Computed values

formula	case	theory	remark	lower limit of log10 of the uptake rate on Ru(0001) over that on SiO2 (250 °C)	lower limit of log10 of the uptake rate on Ru(0001) over that on SiO2 (350 °C)	upper limit of log10 of the uptake rate on Ru(0001) over that on SiO2 (250 °C)	upper limit of log10 of the uptake rate on Ru(0001) over that on SiO2 (350 °C)
clean Ru(0001) vs. amorphous SiO$_{2}$ with 4.1 OH/nm²	initial uptake of tricarbonyl(trimethylenemethane)ruthenium after the inhibitor N,N-dimethylaniline (100 Pa; a layer with a one-molecule gap in each cell wherever it stays), precursor at 10 Pa	transition-state theory on r2SCAN+rVV10 (no better than guessing on published processes)	this method missed its lab check on sticking probabilities; first steps on ideal surfaces, not a film's selectivity; one patch of a glass that a learned potential made; the limits are for a further step that takes 1 s or no time; the reference surface relaxed to a lower form; the slab has a lower form; this approach missed its lab check on selectivity; uptake on Ru(0001) may be too high	7.3	7.0	8.8	10.3